{"compound": "ErCuIn", "space_group": "P-62m", "method": "r²SCAN", "avg. Bader vol. (Er) [Å^3]": 16.9, "avg. Bader vol. (Cu) [Å^3]": 19.9, "avg. Bader vol. (In) [Å^3]": 24.1}
{"compound": "LaIr2Al10", "space_group": "Cmcm", "method": "r²SCAN", "avg. Bader vol. (La) [Å^3]": 20.9, "avg. Bader vol. (Ir) [Å^3]": 38.5, "avg. Bader vol. (Al) [Å^3]": 11.6}
{"compound": "Y2GaSn", "space_group": "P2_1/m", "method": "r²SCAN", "avg. Bader vol. (Y) [Å^3]": 18.2, "avg. Bader vol. (Ga) [Å^3]": 30.1, "avg. Bader vol. (Sn) [Å^3]": 36.3}
{"compound": "Ca2YAg3", "space_group": "P4/mmm", "method": "r²SCAN", "avg. Bader vol. (Ca) [Å^3]": 15.2, "avg. Bader vol. (Y) [Å^3]": 17.0, "avg. Bader vol. (Ag) [Å^3]": 33.5}
{"compound": "Y6BiO12", "space_group": "R-3", "method": "r²SCAN", "avg. Bader vol. (Y) [Å^3]": 12.5, "avg. Bader vol. (Bi) [Å^3]": 12.8, "avg. Bader vol. (O) [Å^3]": 14.7}
{"compound": "Fe3InGe2", "space_group": "P6/mmm", "method": "r²SCAN", "avg. Bader vol. (Fe) [Å^3]": 12.2, "avg. Bader vol. (In) [Å^3]": 20.8, "avg. Bader vol. (Ge) [Å^3]": 18.0}
{"compound": "CaInIrO6", "space_group": "P-31c", "method": "r²SCAN", "avg. Bader vol. (Ca) [Å^3]": 12.3, "avg. Bader vol. (In) [Å^3]": 12.0, "avg. Bader vol. (Ir) [Å^3]": 10.1, "avg. Bader vol. (O) [Å^3]": 14.3}
{"compound": "SrSc2(SeO3)4", "space_group": "P-1", "method": "r²SCAN", "avg. Bader vol. (Sr) [Å^3]": 18.6, "avg. Bader vol. (Sc) [Å^3]": 8.4, "avg. Bader vol. (Se) [Å^3]": 15.5, "avg. Bader vol. (O) [Å^3]": 15.9}
{"compound": "ScWMoO6", "space_group": "P-31c", "method": "r²SCAN+U", "avg. Bader vol. (Sc) [Å^3]": 8.3, "avg. Bader vol. (W) [Å^3]": 8.5, "avg. Bader vol. (Mo) [Å^3]": 12.8, "avg. Bader vol. (O) [Å^3]": 12.5}
{"compound": "SrLaTeSe", "space_group": "R3m", "method": "r²SCAN+rVV10", "avg. Bader vol. (Sr) [Å^3]": 19.8, "avg. Bader vol. (La) [Å^3]": 24.5, "avg. Bader vol. (Te) [Å^3]": 45.6, "avg. Bader vol. (Se) [Å^3]": 37.7}
{"compound": "AgMoO2(PO4)", "space_group": "P2_1/c", "method": "r²SCAN", "avg. Bader vol. (Ag) [Å^3]": 19.1, "avg. Bader vol. (Mo) [Å^3]": 8.9, "avg. Bader vol. (P) [Å^3]": 2.7, "avg. Bader vol. (O) [Å^3]": 13.9}
{"compound": "Ba3Sc2F12", "space_group": "P4/mbm", "method": "r²SCAN", "avg. Bader vol. (Ba) [Å^3]": 22.8, "avg. Bader vol. (Sc) [Å^3]": 8.1, "avg. Bader vol. (F) [Å^3]": 13.7}